At the DFT-PBEsol level, trigonal CaMg$_5$As$_4$ (P$\bar{3}$m1, #164) (+2% biaxial strain in the (0001) plane) (remark: doubtful: the k-points may have missed a band edge, or a crossing of bands) shows a CBM effective mass of 0.39 m_e.
According to DFT-PBEsol, monoclinic Pb$_2$MgZnS$_4$ (Pm, #6) (on the lattice of Pb2MgZnSe4) (remark: doubtful: a control may not isolate what it is meant to, or may not be quite as described) has a CBM effective mass of 0.53 m_e.
At the PBEsol+SOC level, monoclinic NbReSe$_4$ (Pm, #6) (remark: doubtful) shows a CBM effective mass of 0.61 m_e.
According to MS2, a sheet of Ga4TeSeS2 has a CBM effective mass of 0.25 m_e.
According to DFT (LDA), trigonal KCdBiBr$_6$ (P312, #149) has a CBM effective mass of 0.71 m_e.
According to DFT (r2SCAN), chalcopyrite magnesium silicon phosphide (-0.5% uniaxial strain along [100]) has a CBM effective mass of 0.35 m_e.
According to GLLB-SC, Ga3BP4 (I-42m) (I-42m order) has a CBM effective mass of 0.32 m_e.
At the AM05 level, tetragonal LiAgIn$_2$Se$_4$ (I$\bar{4}$, #82) (-1% biaxial strain in the (100) plane) shows a CBM effective mass of 0.13 m_e.
According to DFT (r2SCAN), tetragonal Tl$_2$MnF$_4$ (I4/mmm, #139) has a CBM effective mass of 0.46 m_e.
According to DFT (LDA), monoclinic C$_6$H$_4$Br$_2$O$_2$Se (Pc, #7) (at 1 GPa) (remark: doubtful) has a CBM effective mass of 1.04 m_e.
According to r²SCAN+D3(BJ), orthorhombic La$_3$TiO$_4$Cl$_5$ (Pnma, #62) (-3% biaxial strain in the (100) plane, other dimensions held) has a CBM effective mass of 2.09 m_e.
According to SCAN+rVV10, rhombohedral Ba$_3$SeO$_6$ (R$\bar{3}$, #148) has a CBM effective mass of 0.60 m_e.
According to hybrid DFT (HSE06), tetragonal Mg$_2$CdHgTe$_4$ (I$\bar{4}$, #82) (-1.5% biaxial strain in the (001) plane) has a CBM effective mass of 0.14 m_e.
According to DFT (r2SCAN), tetragonal SrGaAlS$_4$ (P4/nbm, #125) has a CBM effective mass of 0.40 m_e.
According to DFT-PBEsol, orthorhombic Sn$_2$SiGeO$_8$ (Pmma, #51) has a CBM effective mass of 0.23 m_e.
At the DFT-PBEsol level, MgCd6ZnS8 (P-42m) (at 2 GPa) shows a CBM effective mass of 0.15 m_e.
At the DFT (r2SCAN) level, orthorhombic tridymite (silicon dioxide) (C222$_1$, #20) (+1.8% shear strain between [001] and [100]) shows a CBM effective mass of 0.55 m_e. Experiment gives SiO2 (amorphous) an electron mass of 0.5 m_e (film, tunnelling effective mass, thermally grown thin oxide, Fowler-Nordheim tunnelling).
According to r²SCAN+D3(BJ), triclinic C$_5$H$_3$BrN$_2$O$_2$ (P1, #1) (at 4 GPa) has a CBM effective mass of 1.70 m_e.
At the HSE06+D3 level, C7H6N4Te3 (P-1) shows a CBM effective mass of 1.05 m_e.
According to PBEsol+D3(BJ), triclinic C$_7$H$_7$ClO$_4$ (P$\bar{1}$, #2) (at 2 GPa) (remark: doubtful) has a CBM effective mass of 6.13 m_e.
According to LAK, monoclinic Ga$_8$AsP$_3$Sb$_4$ (C2, #5) (remark: doubtful) has a CBM effective mass of 0.14 m_e.
According to PBEsol+D3, Zn3STe2 (P3m1) (+1% uniaxial strain along [1-100], other dimensions held) has a CBM effective mass of 0.11 m_e.
According to GFN1-xTB (tight binding), orthorhombic Si$_2$CN$_4$ (Aea2, #41) (+1% uniaxial strain along [010], other dimensions held) has a CBM effective mass of 1.57 m_e.
At the hybrid DFT (HSE06) level, tetragonal lead monoxide (+2.25% shear strain between [100] and [001]) shows a CBM effective mass of 0.32 m_e.